Simulation summary

According to r2SCAN, Be₂Zn₃Se₄Te (space group R3m) has a calculated bandgap of 2.07 eV. At the r2SCAN level, Sn₅SSe₄ (space group C2/m) shows an average Sn-site bond length (6 nearest neighbors) of 2.989 Å. At the HSE12s level, CrB-type ZrSi (remark: without LO-TO splitting) shows a highest Γ-point phonon frequency of 407 cm-1. According to HSE06, Cu4TiTe4 (space group I-42m) (-0.75% uniaxial strain along [110]) has a calculated minimum direct band gap of 1.832 eV. According to optB86b-vdW, strontium calcium gold silicide (Sr₂CaAu₃Si₆) (space group C2/m) (remark: doubtful: it includes the strain energy of another functional's geometry) has a heat of formation of -0.34 eV/atom. According to r2SCAN, indium telluride (In₂Te) (space group Cmcm) has a N(E) within ~0.2 eV of EF of 0.351 states/eV per atom. At the r2SCAN+rVV10+SOC level, NbNiSi (space group P-62m) shows a N(E) within ~0.2 eV of EF of 0.745 states/eV per atom. At the WC level, rutile WO₂ shows a N(E) within ~0.2 eV of EF of 0.249 states/eV per atom. At the r2SCAN level, Ga3AlAs3Sb (space group R3m) (remark: without LO-TO splitting) shows a highest Γ-point phonon frequency of 341 cm-1. According to PBEsol, CaCdH₂O₂F₂ (space group Pm) has a polycrystalline transverse sound velocity of 2.601 km s⁻¹ and a ΘD (elastic) of 383.6 K. According to PET-OMat-S (machine-learned potential), intermetallic Nb₃Co₂Al₃ (space group P6̄2m) (at the lattice parameters of Nb₃Co₂In₃) has a lowest zone-center optical phonon frequency (negative if imaginary) of 82.40 cm-1. According to optB86b-vdW, Pb₃GeTe₈ (space group P422) (remark: doubtful: it includes the strain energy of another functional's geometry) has a heat of formation of -0.14 eV/atom.